| Compound | Symmetry | Case | Functional | Surface energy γ [J/m^2] |
|---|---|---|---|---|
| Nb2RhCo | P4/mmm | (110) surface, 4.0 Å film | DFT (PBEsol) | 2.61 |
| ordered PbS$_{0.5}$Te$_{0.5}$ (001) | C2/m | slab thickness = 14.3 Å | DFT (PBEsol) | 0.36 |